Computed values

With r²SCAN+rVV10, we obtain for a (110) thin film of AlGaAu (approximately 11 Å thick, with In on the outermost Al sites) a workfunction of 4.42 eV.
With PBE, we obtain for a two-dimensional crystal of WReSn$_{2}$S$_{8}$ a workfunction of 5.68 eV.
With PBE+D3(BJ), we obtain for a two-dimensional crystal of trigonal TiS$_{2}$ [P-3m1, no. 164] (1L) a workfunction of 5.71 eV.
With PBE, we obtain for the (100) surface of Pd4S [P-421c] (10.1 Å film) a workfunction of 4.69 eV.
Calculations on the (11-20) surface of PdNiBiSb [P3m1] (6.2 Å film) with PBE yield a workfunction of 4.44 eV.
Calculations on the (101) surface of tetragonal WSi2 [I4/mmm] (14.8 Å film) with PBE yield a workfunction of 5.16 eV. Experimentally, WSi2 (I4/mmm) has a work function of 4.7 eV (approximate mid-value of reported values).
Calculations on the (0001) surface of LiAg2 [P-3m1] (13.7 Å film) with PBEsol yield a workfunction of 4.13 eV.
Calculations on a (10-10)-oriented surface of rhombohedral TaYC$_{2}$ [R-3m, no. 166] (film thickness 5.6 Å) with PBE yield a workfunction of 3.82 eV.
Calculations on the (010) surface of In2AlAs2Sb [Imm2] (6.5 Å film) with PBEsol (remark: doubtful) yield a workfunction of 4.68 eV.
Calculations on a (10-10)-oriented surface of trigonal CrGeTe$_{2}$ [P-3m1, no. 164] (film thickness 7.2 Å) with LDA yield a workfunction of 4.54 eV.
Calculations on the (010) surface of CoNiGeSi [Pmn21] (16.0 Å film) with r²SCAN yield a workfunction of 4.82 eV.
Calculations on a (001)-oriented surface of monoclinic Sn$_{2}$Ni$_{3}$Au$_{2}$ [C2/m, no. 12] (film thickness 15.1 Å) with PBE yield a workfunction of 4.36 eV.
Calculations on a (100)-oriented surface of monoclinic NbP$_{2}$ [C2/m, no. 12] (film thickness 11.6 Å) with LDA yield a workfunction of 4.01 eV.
Calculations on a (111) thin film of K (approximately 12 Å thick, with Cs on the outermost K sites) with r²SCAN+D3(BJ) yield a workfunction of 1.73 eV.
With PBE+D3, we obtain for a (100)-oriented surface of monoclinic CdMg$_{5}$O$_{6}$ [C2/m, no. 12] (film thickness 4.6 Å) a workfunction of 3.97 eV.
Calculations on a (100)-oriented surface of D023 Al$_{3}$Zr (film thickness 10.0 Å) with PBE yield a workfunction of 4.25 eV. In experiments on Al3Zr (phase not stated), the work function is 3.31 eV (1400 K, approximate).